compound; space group; case; theory; remark; result
bare molybdenum(110); -; "reaction TaCl5 → TaCl4* + Cl* at a full inhibitor layer of (dimethylamino)trimethylsilane (bound by SiMe3(NMe2) → SiC5H14N* + ½ H2; 2.0 per nm²), 1.54 nm² cell"; r2SCAN+rVV10; "not checked against measurements; the inhibitors move aside, over an unknown barrier; the top may be a constrained point on the way into the layer"; ΔE‡ relative to the separated reactants -0.94 eV
W at the coincidence interface of Mo(110) with Ta-terminated WC-type TaN(0001); -; substituting on the most open Mo site, one solute atom per 1.05 nm², matched at 15:14 surface cells, rotated by 0.4°, TaN strained by 1.4% and -0.7%; DFT (r2SCAN); "not checked against measurements; an idealized interface, with no sites tried inside the TaN"; energy change on moving the solute from a substitutional site in bulk Mo to the segregation site 0.02 eV
Ni(CH2CHCH2)2* + O* → Ni(CH2CHCH2)(CH2CHCH)* + OH* on Ni(111); -; -; harmonic transition-state theory on r2SCAN+rVV10//rev-vdW-DF2; the same calculation in rev-vdW-DF2 missed its lab check on barriers; "log10 of the forward rate constant in site⁻¹ s⁻¹ at 200 °C and unit coverages 5.1; log10 of the forward rate constant in site⁻¹ s⁻¹ at 300 °C and unit coverages 6.5; log10 of the forward rate constant in site⁻¹ s⁻¹ at 400 °C and unit coverages 7.6; log10(k_rev/s⁻¹) at 300 °C, per site at unit coverages 1.6"
amorphous Ga-Zn oxide (Ga:Zn = 1:2); -; "O atom (bonded to 3 Ga and 1 Zn; 2.57 Å from the defect) at an O vacancy (charge 0; the missing O was bonded to 2 Ga and 1 Zn; nearest metals Ga at 1.5 Å, Ga at 1.6 Å, Zn at 2.0 Å, Zn at 2.7 Å and Zn at 3.6 Å)"; HSE06 on r2SCAN geometries; "such values missed their lab check; a learned potential made the glass"; C_Q(¹⁷O) -3.08 MHz
palladium–osmium neutral-atom pair in isolation; -; lowest electronic state found; scalar-relativistic r2SCAN; -; "highest occupied molecular orbital energy at a separation of 0.9 Å -4.65 eV; highest occupied molecular orbital energy at a separation of 1 Å -4.51 eV; highest occupied molecular orbital energy at a separation of 1.1 Å -4.48 eV; highest occupied molecular orbital energy at a separation of 1.2 Å -4.20 eV; highest occupied molecular orbital energy at a separation of 1.3 Å -4.25 eV; highest occupied molecular orbital energy at a separation of 1.4 Å -3.78 eV"
RuAl(110) / cubic 3C-SiC(111) (Si-terminated) coincidence interface containing interstitial O; -; one solute atom per 1.64 nm², matched at 13:20 surface cells, rotated by 16.1°, SiC strained by 0.8% and -1.3%; DFT (r2SCAN); "not checked against measurements; an idealized interface, with no sites tried inside the SiC"; E_seg^FS, interstitial solute from bulk RuAl to the RuAl fracture surface (negative = bound) -2.26 eV
wurtzite GaN; P63mc; Pb on Ga's site, charge +1, no free-carrier scattering, 1e20 defects/cm³, averaged over directions; PBEsol (partly with r2SCAN force constants) + T-matrix and Boltzmann transport; "the same calculation in r2SCAN missed its lab check on dopants that give free carriers; the defect's scattering is probably a little low; from a small supercell, whose images affect the defect strongly"; lattice thermal conductivity κL at room temperature including only the force-constant perturbation of the defect 176 W/(m·K)
neutral aqueous hydrolysis of Si(OH)3–GeH3 (a cluster mimicking SiGe) at the Si–Ge bond; -; 3 further explicit waters, in pure water, associative path; r2SCAN-D4/SMD//B3LYP-D4; "this method missed its lab check; in ωB97M-V/SMD it lies below a neighboring minimum, so is no barrier from that side"; "ΔG of TS1 for Si-O bond formation at 25 °C with respect to the separate reactants 54.1 kJ/mol; free energy of the H-transfer transition state TS3 relative to the isolated reactants at 25 °C 27.0 kJ/mol"
amorphous InGaZnO4 with 6.9 OH groups/nm²; -; "surface In atom (bonded to 4 O, and to 2 F of the adsorbate; 1.2 Å below the adsorbate-free surface's top heavy atom) beside reacted ClF3 (split into ClF2O (with O from the slab, on In) and F (on In)), coverage 0.86 per nm²"; HSE06 ΔSCF on r2SCAN+rVV10 geometries; "its lab check passed, but had no case like this; one small patch, and a learned potential made the glass; the surface is metastable, as it has a lower form; its calibration, in a metal, may not carry over; other products may be lower"; BE(In 3d5/2) relative to E_vac of the surface prior to adsorption (single-line experimental calibration) 449.38 eV
pristine hexagonal La2O3(0001); -; reaction La* + NbF5(g) → [1 Nb in La's place, with 2 F adsorbed]* + LaF3(g) at a top La atom (originally bonded to 6 O), 1.20 nm² cell; ωB97M-V//r2SCAN+rVV10; not checked against measurements; ΔE_conv -1.93 eV
amorphous TiO2 with 4.1 OH per nm²; -; "reaction Ru(tmm)(CO)3 → Ru(tmm)(CO)2* + CO (Ru(tmm)(CO)3 = tricarbonyl(trimethylenemethane)ruthenium) at a full inhibitor layer of bis(dimethylamino)dimethylsilane (bound by SiMe2(NMe2)2 + H* → SiC4H12N* + C2H7N; 2.0 per nm²), 1.46 nm² cell, gas at 10 Pa"; transition-state theory on optB88-vdW//r2SCAN+rVV10; "not checked against measurements; one patch of a glass that a learned potential made; with estimated vibrations"; "activation energy for reaction out of the adsorbed state from the Arrhenius equation at 250 °C 1.83 eV; log10(k/s⁻¹) from the adsorbed state at 250 °C -4.9; log10 of the rate constant of the reverse reaction in s⁻¹ at 250 °C 10.5; Arrhenius activation energy for product desorption into the gas phase at 250 °C 0.29 eV; log10 of the first-order rate constant for desorption of the gaseous product in s⁻¹ at 250 °C 11.5; log10 of the reactive sticking probability at 250 °C -16.0"
gaseous TeHI; -; name: hydridoiodotellurium; ωB97M-V without VV10//ωB97X-D3(BJ); -; dipole moment 1.06 D
the gas-phase dissociative ionization e⁻ + Ti(O)H2 → TiH2⁺ (rearranged) + O + 2 e⁻; -; -; r2SCAN-D4//ωB97X-D3(BJ); not checked against measurements; thermochemical threshold at 0 K 14.10 eV
(110) facet of CoSi2, Co/Si-terminated, with adsorbed CH3; -; 1.21 nm² cell; rev-vdW-DF2; -; "work function at a coverage of 6.6 per nm² 3.69 eV; average Bader charge per adsorbate at a coverage of 6.6 nm⁻² -0.64 e; work function at a coverage of 8.2 per nm² 3.49 eV; average Bader charge per adsorbate at a coverage of 8.2 nm⁻² -0.64 e; work function at a coverage of 9.9 per nm² 3.66 eV; average Bader charge per adsorbate at a coverage of 9.9 nm⁻² -0.64 e"
LaNi2Si; R-3m, rhombohedral; r2SCAN structure; DFT (r2SCAN); -; "ballistic conductance per unit area across the (0001) plane 0.367 ×10¹⁵ S/m²; ballistic conductance per unit area across the (10-10) plane 0.737 ×10¹⁵ S/m²; ballistic conductance per unit area across the (11-20) plane 0.719 ×10¹⁵ S/m²; ballistic conductance per unit area across the (10-11) plane 0.736 ×10¹⁵ S/m²"
crystalline ZnO; P63mc; etch reaction ZnO(s) + 2 CH3OH(g) → Zn(OCH3)2(g) + H2O(g); RPBE//r2SCAN+rVV10; only r2SCAN+rVV10 has a lab check's verdict; overall energy of reaction per atom etched 1.20 eV